* Co1 Y2 Zn1 [No. 225], (110) slab, film thickness 7.2 Å: PBEsol calculated bandgap energy 0.00 eV
* Ag1 Au5 Ga6 Zn3 [No. 189], closely spaced dopants: HSE06 average DOS within approximately ±0.4 eV of the Fermi level 0.314 states/eV per atom
* Ni3 Pt1 [No. 166], (10-10) slab, film thickness 6.0 Å: r²SCAN average DOS within approximately ±0.2 eV of the Fermi level 0.886 states/eV per atom, spin polarization near the Fermi level -61.69 %, maximum atom-resolved spin moment 1.079 μB
* Br6 Mg1 Rb1 Sb1 [No. 149]: HSE06 average volume per atom 37.8 Å3/atom
* Hf2 Mg2 Ti1 [No. 139], (110) slab, film thickness 8.5 Å: HSE06 average DOS within approximately ±0.2 eV of the Fermi level 0.677 states/eV per atom
* Cd5SeTe4 [I-4m2], P substituting for Te (site 2 of 2), 1 in 12: r²SCAN lattice parameter a 4.535 angstrom, c 32.21 angstrom, average distance from the dopant site to its 4 nearest neighbors 2.512 angstrom, volume change per atom -2.242 %
* Ag2 Co1 Cu1 [No. 160], (11-20) slab, film thickness 4.1 Å: r²SCAN average nearest-neighbor distance 2.507 angstrom, height difference between the highest and lowest nuclei in the film 2.917 angstrom, shortest interatomic contact 2.088 angstrom
* Au1 O1 Y1 [No. 129], (100) slab, film thickness 5.7 Å: r²SCAN calculated bandgap energy 0.88 eV
* Cs1 Hg2 In1 Se4 [No. 23]: DD-RSH-CAM calculated width of the largest electronic gap close to EF 2.870 eV, calculated occupied-unoccupied gap 2.870 eV
* CaAgAsO4 [I-4]: HSE06 calculated width of the largest electronic gap close to EF 3.423 eV, calculated occupied-unoccupied gap 3.423 eV
* C15 TiCo2 [No. 227], cadmium atom occupying a titanium lattice site (Cd_Ti), 1 in every 8 substituted: PBEsol substitution energy 1.54 eV
* Li2 Tl1 [No. 63], indium atom occupying a thallium lattice site (In_Tl), 1 in every 12 substituted: AM05 (remark: doubtful: it includes the strain energy of another functional's geometry) substitution energy -0.13 eV
* Al3 As4 In1 [No. 156], (11-20) slab, film thickness 8.2 Å: PET-OMat-S (machine-learned potential) surface energy γ 0.52 J m⁻²
* Ba2 F6 Ni1 [No. 164]: SOGGA (remark: doubtful) average electron effective mass 4.48 m0
* Ca6 O24 Sb1 Ti11 [No. 8]: PBEsol average DOS within approximately ±0.4 eV of the Fermi level 0.406 states/eV per atom
* C2 Sn2 Ti1 Zr3 [No. 156], neutral zirconium monovacancy (V_Zr) (site 2 of 3), simulation box of 32 atoms: r²SCAN average DOS within approximately ±0.4 eV of the Fermi level 0.347 states/eV per atom
* Ag3TiF7 [R3m], neutral H interstitial, 33-atom cell: r²SCAN greatest distance moved by any host atom 0.802 angstrom
* Co6 Ge1 V1 [No. 123], indium atom occupying a germanium lattice site (In_Ge), 1 in every 4 substituted: r²SCAN+rVV10 (remark: doubtful) substitution energy 0.90 eV
* SrZnO2 [Pna21], N substituting for O (site 1 of 2), 1 in 16: r²SCAN (remark: doubtful: the cells may differ in a second way, such as a distortion that only some of them made, so their differences needn't come from the stated change) substitution energy 4.86 eV
* C4 Ga1 Hf8 In1 Te2 [No. 44]: MACE-MPA-0 (machine-learned potential) average volume per atom 17.3 Å3/atom
* D022 NbPd3 [I4/mmm], Au substituting for Pd (site 1 of 2), 1 in 27: r²SCAN lattice parameter a 3.908 angstrom, c 8.032 angstrom, average distance from the dopant site to its 12 nearest neighbors 2.815 angstrom, volume change per atom 0.458 %
* Sr2CN2F2 [P-3m1]: optB88-vdW average electron effective mass 0.62 m0
* Ga2 Mn1 O4 [No. 12], (110) slab, film thickness 8.6 Å: N12 (remark: not the ground state) maximum atom-resolved spin moment 4.410 μB
* O3 W1 [No. 19], fluorine atom occupying an oxygen lattice site (F_O) (site 3 of 3), 1 in every 24 substituted: PBEsol (remark: doubtful) substitution energy -1.15 eV